Simulation summary

- AuZn5 [P-62m], at 5 GPa: DFT-HSE06 volume 14.4 Å³ per atom